Computed values

CTa2, (10-10)-oriented film, thickness ~8 Å, V replacing the outermost Ta atoms / DFT (PBEsol) / mean distance to the nearest neighbour: 2.098 Å / height between the outermost atoms: 6.327 Å / distance from a replaced site to the nearest atom of the rest of the film: 2.000 Å
IrPtO4 (P-421m), (100) surface, 9.1 Å film / DFT (PBE) / mean distance to the nearest neighbour: 1.971 Å / distance between the film's outermost nuclei: 9.005 Å / shortest distance between two atoms: 1.927 Å
BiPb (P21/m), (010) facet, 13.4 Å thick / DFT (PBEsol) / mean distance to the nearest neighbour: 3.188 Å / distance between the film's outermost nuclei: 11.29 Å / shortest distance between two atoms: 3.083 Å
Sb2Se3 (Pnma), sheet, 1 layer / PBE+D3(BJ) / mean distance to the nearest neighbour: 2.714 Å / height between the outermost atoms: 6.222 Å / lattice constant a: 3.993 Å / lattice constant b: 9.769 Å
GaInS2 (R3m), nanosheet, thickness of 4 layers / PBE+D3(BJ) / mean distance to the nearest neighbour: 2.446 Å / height between the outermost atoms: 28.57 Å / mean spacing of the layers: 7.876 Å
GaSbSe2Te (C2/m), nanosheet, thickness of 2 layers / PBE+D3(BJ) / mean distance to the nearest neighbour: 2.596 Å / height between the outermost atoms: 18.23 Å / mean spacing of the layers: 10.55 Å
BiIn2Sb (P21/m), (010) facet, 9.7 Å thick / DFT (PBEsol) / mean distance to the nearest neighbour: 3.004 Å / distance between the film's outermost nuclei: 7.180 Å / shortest distance between two atoms: 2.954 Å
AuPt (R-3m), (10-10) facet, 6.6 Å thick / DFT (PBE) / mean distance to the nearest neighbour: 2.755 Å / distance between the film's outermost nuclei: 5.111 Å / shortest distance between two atoms: 2.697 Å